Formula; Symmetry; Case; Functional; Remark; Result
TiZr₂HfSi₄; Pm; substitutional Sc on the Zr site (site 1 of 2), 1 in 8; MACE-MPA-0 (machine-learned potential); -; ΔE_sub 0.30 eV
VTaTi₂ZrN₅; Imm2; -; DFT-PBE; doubtful: the cell and its end members may not have kept one structure; mixing energy relative to ZrTi₂V₂N₅ and ZrTi₂Ta₂N₅ in the Immm structure -9.415 meV/atom
Pt₂Ti₂GeSi; R3m; -; PET-OMat-S (machine-learned potential); without LO-TO splitting; highest Γ-point phonon frequency 331 cm^-1
half-Heusler CoZrSb; -; substitutional Pb on the Sb site, 1 in 8; AM05; doubtful; calculated width of the largest electronic gap close to EF 0.974 eV